At the PET-OMat-S+D3(BJ) (machine-learned potential) level, Zn10S6Te3Se in P1 shows a bulk modulus B of 64 GPa.
According to GFN1-xTB (tight binding), Al3P2As in Cm has a bulk modulus B of 69 GPa.
At the PET-OMat-S (machine-learned potential) level, AlAs$_6$Ga$_6$InP$_2$ in Cm, monoclinic shows a bulk modulus B of 61 GPa.
According to SevenNet-l3i5 (machine-learned potential), AlHf$_2$N$_2$ScZr$_2$ in P3m1, trigonal has a bulk modulus B of 130 GPa.
According to PET-MAD-S 1.6 (machine-learned potential), Ag2In5 in C2/m has a bulk modulus B of 51 GPa.
At the GGA-PBEsol level, In2Ga4N3As3 in Cm shows a bulk modulus B of 77 GPa.
According to MACE-MPA-0 (machine-learned potential), LaSi$_8$Sr$_3$ in C222, orthorhombic has a bulk modulus B of 63 GPa.
At the MACE-MPA-0 (machine-learned potential) level, Al$_2$B$_2$P$_3$Sb in Fmm2, orthorhombic shows a bulk modulus B of 87 GPa.